{"compound": "NaCl-type SrO", "method": "rVV10", "heat of formation [eV/atom]": -2.98, "expt.": "formation enthalpy -592 kJ/mol (NaCl type, 298 K)"}
{"compound": "CaO3", "space_group": "Aea2", "system": "under biaxial strain of +1.5% in the (001) plane, other dimensions fixed", "method": "r2SCAN", "lowest ω_opt(Γ) (< 0 if imaginary) [cm^-1]": 90.34, "average high-frequency dielectric constant": 2.970, "direction-averaged n(0)": 1.723}
{"compound": "LaGeAl", "space_group": "P-6m2", "method": "r2SCAN", "density of states N(E) averaged over approximately EF ± 0.2 eV [states/eV per atom]": 0.228, "average band velocity magnitude at EF [10⁵ m/s]": 4.461, "direction-averaged resistivity scaling figure of merit (ρ0λ) [10⁻¹⁶ Ω m²]": 47.59, "product of resistivity and electron mean free path in the ab plane [10⁻¹⁶ Ω m²]": 44.50, "ρ0λ along c [10⁻¹⁶ Ω m²]": 55.24}
{"compound": "Mg2TiO4", "space_group": "P-3m1", "method": "evGW0@r2SCAN", "calculated Eg^dir [eV]": 7.404}
{"compound": "ZnO", "space_group": "F-43m", "method": "LDA", "Poisson's ratio (Voigt–Reuss–Hill average)": 0.380, "vL (polycrystal) [km s⁻¹]": 6.090, "speed of sound (shear waves, polycrystal) [km s⁻¹]": 2.676, "θD from elastic constants [K]": 399.4, "expt.": "ZnO (P63mc): transverse speed of sound 2868 m/s (ceramic, conventionally sintered, extrapolated to zero porosity, ultrasonic velocity); ZnO (wurtzite, P63mc): Poisson's ratio 0.353 (single crystal, average computed from measured stiffnesses), Debye temperature 416 K (extrapolated to 0 K); ZnO (zincite, P63mc): longitudinal speed of sound 6.4 km/s"}
{"compound": "PbCd4Se5", "space_group": "Imm2", "method": "r2SCAN", "orientationally averaged effective hole mass (harmonic average) [mₑ]": 2.297, "maximum phonon frequency at Γ (simulation cell) [cm^-1]": 186.2}
{"compound": "InAl4SbAs4", "space_group": "Imm2", "method": "MACE-MPA-0 (machine-learned potential)", "incompressibility [GPa]": 66}
{"compound": "GeSe", "space_group": "Cmcm", "system": "at the lattice parameters of GeTe", "method": "mBEEF", "density of states N(E) averaged over approximately EF ± 0.2 eV [states/eV per atom]": 0.062}
{"compound": "Cd4Zn3S7", "space_group": "R3m", "method": "PET-OMat-S (machine-learned potential)", "remark": "without LO-TO splitting", "highest phonon wavenumber at q = 0 (without LO–TO splitting) [cm^-1]": 319}
{"compound": "TaFePtPd", "space_group": "I-4m2", "system": "+2% biaxial strain in the (001) plane, other dimensions held", "method": "PBEsol", "magnetization M [μ_B/atom]": 0.47}
{"compound": "Sn2Pb2S3Se", "space_group": "Pmmm", "method": "PET-OMat-S (machine-learned potential)", "incompressibility [GPa]": 50}
{"compound": "Nb2Ru3In", "space_group": "P4/mmm", "method": "r2SCAN", "ρ0λ along c [10⁻¹⁶ Ω m²]": 98.32}
{"compound": "CsAcF4", "space_group": "P4/mmm", "system": "+1% [001] uniaxial strain", "method": "SevenNet-l3i5 (machine-learned potential)", "mean atomic volume [Å^3/atom]": 21.6}
{"compound": "Ta6Mn4CoPd", "space_group": "I4/mmm", "method": "WC", "density of states N(E) averaged over approximately EF ± 0.4 eV [states/eV per atom]": 0.755, "near-EF spin polarization [%]": 3.49, "max. atomic spin moment ms [μ_B]": 1.260}
{"compound": "MoSbBi", "space_group": "I4/mmm", "system": "under an applied pressure of 1 GPa", "method": "HSE06+D3(BJ)", "mean atomic volume [Å^3/atom]": 22.6}
{"compound": "HfNb2O7", "space_group": "Pa-3", "method": "TPSSh", "calculated Eg^dir [eV]": 4.739}
{"compound": "Zr4Hf3TiGe4", "space_group": "I-42m", "system": "on the lattice of Zr4TiNb3Ge4", "method": "PET-MAD-S 1.6 (machine-learned potential)", "lowest ω_opt(Γ) (< 0 if imaginary) [cm^-1]": 73.44}
{"compound": "BaPtTe", "space_group": "I41md", "method": "r2SCAN", "mean atomic volume [Å^3/atom]": 29.2}
{"compound": "KNa2SbO4", "space_group": "I-42m", "method": "PBEsol", "incompressibility [GPa]": 37}
{"compound": "B19 WIr", "system": "-0.75% biaxial strain parallel to (010)", "method": "r2SCAN+rVV10", "density of states N(E) averaged over approximately EF ± 0.2 eV [states/eV per atom]": 0.578, "average band velocity magnitude at EF [10⁵ m/s]": 6.085, "elastic strain energy [meV per atom]": 4.263, "mean in-plane stress (negative in compression) [GPa]": -6.158}
{"compound": "B2NP", "space_group": "Pmc21", "method": "optB88-vdW", "remark": "doubtful: it includes the strain energy of another functional's geometry", "heat of formation [eV/atom]": -0.45}
{"compound": "AuCuAsO4", "space_group": "I-4", "method": "PBEsol+DMFT", "largest long-lived d-shell local moment in the paramagnetic state [μ_B]": 0.905, "maximum short-time (τ = 0) d-shell moment [μ_B]": 0.976}
{"compound": "In2Ga6Se7S", "space_group": "P3m1", "method": "LDA", "orientationally averaged effective hole mass (harmonic average) [mₑ]": 0.198}
{"compound": "RuPSe", "space_group": "P21/c", "system": "+1.5% biaxial strain in the (001) plane", "method": "BLYP", "remark": "doubtful: the gap is so narrow that the bands may be crossed or inverted", "calculated VBM–CBM gap [eV]": 0.13}